First-principles data

With HSE06 hybrid DFT, we obtain for germanium at the antimony position (Ge_Sb) (site 1 of 2) in MnCoSb (space group #225) (site fraction 1/8) a density of states within about 0.4 eV of the Fermi level of 0.331 states/eV per atom, a spin polarisation near the Fermi level of 9.90 %, a net spin moment of the cell of 39.23 μB and a largest spin moment on one atom of 3.957 μB. Calculations on arsenic at the selenium position (As_Se) (next to 3 Bi) in Ca2Bi2Se5 (space group #164) (As doping level: 5%) with DFT-LDA (remark: doubtful: the moment doesn't fit the electron count, so bands are partly filled on this k-mesh) yield a net spin moment of the cell of 0.513 μB and a largest spin moment on one atom of 0.141 μB. With r2SCAN meta-GGA, we obtain for indium at the platinum position (In_Pt) in Pt2Al3 (space group #164) (In doping level: 3.57%) a density of states within about 0.4 eV of the Fermi level of 0.151 states/eV per atom. With DFT (PBEsol), we obtain for Zr3MoV2Si3 (space group #38) a formation energy of -0.7 eV/atom. Calculations on the (11-20) surface of LiVSe2 (space group #160) (13.4 Å thick layer) with HSE06 hybrid DFT yield a surface energy of 0.6 J/m2. Calculations on a neutral palladium vacancy (V_Pd) (14-fold site) in MgTi2Pd4Zn (space group #166) (32-site supercell) with r2SCAN meta-GGA yield a density of states within about 0.4 eV of the Fermi level of 0.761 states/eV per atom. With r2SCAN+rVV10, we obtain for the (11-20) surface of BaPtTeO6 (space group P312) (5.3 Å film) (remark: doubtful: the gap is so narrow that the bands may be crossed or inverted) a calculated smallest direct gap of 0.146 eV. With MS1, we obtain for tin at the antimony position (Sn_Sb) in Sr3Pd4Bi2Sb2 (space group #164) (Sn doping level: 16.7%) a density of states within about 0.4 eV of the Fermi level of 0.395 states/eV per atom. With PET-OMat-S (machine-learned potential), we obtain for Hf3RuPd2 (space group #123) a bulk modulus of 159 GPa. Calculations on TiRh8 (space group I4/mmm) with DFT (PBEsol) yield a formation energy of -0.3 eV/atom. Calculations on magnesium at the gallium position (Mg_Ga) (site 2 of 7) in InGa7N8 (space group #6) (site fraction 1/14) with r2SCAN meta-GGA yield a lattice constant a of 5.608 Å, a lattice constant b of 3.226 Å, a lattice constant c of 10.56 Å, a mean distance from the doped site to its 4 nearest neighbours of 2.042 Å and a change in volume per atom of 0.631 %. With DFT-LDA, we obtain for a neutral Hg vacancy in CdHg2S3 (space group I-4m2) (30-atom cell, from the pure elements) (remark: doubtful: it includes the strain energy of another functional's geometry) a formation energy of 3.0 eV. With HSE06 hybrid DFT, we obtain for the (010) surface of MgNiSi (space group Pnma) (5.9 Å film) a calculated band gap of 0.0 eV. Calculations on Cs2Pb2IBr5 (space group #8) with rSCAN (remark: doubtful) yield a hole mass (harmonic mean over directions) of 0.754 m_e. With HSE06 hybrid DFT, we obtain for Zn2Ga2Al3 (space group #2) a density of states within about 0.4 eV of the Fermi level of 0.321 states/eV per atom. With DFT (PBEsol), we obtain for the (010) surface of CrCo5 (space group #8) (6.2 Å thick layer) (remark: doubtful: the cells may be in different spin or electronic states, so their differences needn't come from the stated change) a magnetic moment of 1.2 μB/atom. With PET-OMat-S (machine-learned potential), we obtain for antimony at the silicon position (Sb_Si) in BaAg2SiSTe3 (space group #8) (site fraction 1/4) a substitution energy of 1.3 eV. Calculations on MgCo3Al2 (space group #123) with PET-OMat-S (machine-learned potential) yield an elastic constant C44 of 114.0 GPa, a Poisson's ratio (Hill average) of 0.222, a longitudinal speed of sound in a polycrystal of 6.795 km/s, a transverse speed of sound in a polycrystal of 4.064 km/s and an elastic Debye temperature of 580.4 K. Calculations on Sc8AsPS4 (space group #38) with r2SCAN meta-GGA yield a density of states within about 0.4 eV of the Fermi level of 0.551 states/eV per atom. Calculations on the (101) surface of RhGa4 (space group #114) (7.9 Å thick layer) with r2SCAN meta-GGA yield a work function of 3.9 eV. Calculations on the (110) surface of MnFe2Co (space group #25) (10.2 Å thick layer) with DFT (PBEsol) yield a magnetic moment of 2.0 μB/atom. With HSE06 hybrid DFT, we obtain for Au substituting for Pd in VPd12 (space group Im-3) (1 in 24) a substitution energy of -0.1 eV. Calculations on the (001) surface of LiCaAs (space group #62) (7.8 Å thick layer) with MS0 (remark: doubtful: it includes the strain energy of another functional's geometry) yield a surface energy of 0.8 J/m2. With SOGGA, we obtain for a neutral niobium vacancy (V_Nb) in ZrTi3NbN5 (space group #160) (relative to the pure elements, supercell of 40 atoms) (remark: doubtful: it includes the strain energy of another functional's geometry) a formation energy of 2.1 eV. With HISS+SOC, we obtain for the (001) surface of wolframite-type gallium niobate (12.4 Å thick layer) an electron affinity of 3.5 eV. Calculations on Rh3Pt (space group #139) with HSEsol yield a volume of 14 Å³/atom. Calculations on Sr2Pb4TeSe5 (space group #5) with DFT (PBEsol) yield a hole mass (harmonic mean over directions) of 0.209 m_e and an energy of mixing from SrPb2Te3 and SrPb2Se3 in the Immm structure of 8.798 meV/atom. With r2SCAN meta-GGA, we obtain for Au substituting for Pd (14-fold site) in Mg2Pd5P2 (space group P4/mmm) (1 in 20) a substitution energy of 0.3 eV. Calculations on the (100) surface of NpCu2Ge2 (space group #139) (4.0 Å thick layer) with r2SCAN meta-GGA yield a work function of 4.2 eV. Calculations on the (111) surface of RhIn2 (space group Fm-3m) (7.2 Å film) with DFT (PBEsol) yield a work function of 4.2 eV. Calculations on tin at the bismuth position (Sn_Bi) (8-fold site) in BaCaZnBi2 (space group #36) (site fraction 1/12) with DFT (PBEsol) yield a calculated gap between filled and empty levels of 0.000 eV. Calculations on antimony at the selenium position (Sb_Se) in Cd5Se2Te3 (space group #8) (site fraction 1/6) with DFT (PBEsol) yield a substitution energy of 1.9 eV.